DFT results

Compound, System, Method, Remark, "Core-level Pt 4f7/2 binding energy (from the Fermi level, calibrated to one measured line) [eV]", Core-level Pt 4f7/2 binding-energy shift (relative to the substrate's own line) [eV]
adsorbate-free Pt(111), "surface Pt atom (bonded to 9 Pt, and to C of the adsorbate; 0.2 Å above the adsorbate-free surface's top heavy atom; one of 6 alike) beside reacted dicobalt hexacarbonyl tert-butylacetylene (split into C12H9Co2O6 (on Pt) and H (on Pt)), at a coverage of 0.94/nm²", RPBE ΔSCF on r2SCAN+rVV10 geometries, "its lab check passed, but had no case like this; other products may be lower", 71.51, 0.45